We ran DFT (r2SCAN) on AuAs4 [P21/c] and found that its permittivity at 633 nm (ε1) is 9.3 and its permittivity at 633 nm (ε2) is 17.
We ran DFT (r2SCAN) on Al$_{6}$RhLa [P4/mmm] and found that its permittivity at 633 nm (ε1) is -2.2 and its permittivity at 633 nm (ε2) is 21.
When CuGe$_{2}$SiP$_{4}$ [I$\bar{4}$2m] is calculated with DFT (r2SCAN), the permittivity at 633 nm (ε1) is 12 and the permittivity at 633 nm (ε2) is 5.2.
We ran DFT (r2SCAN) on BaGe6 [Cmcm] and found that its permittivity at 633 nm (ε1) is 15 and its permittivity at 633 nm (ε2) is 22.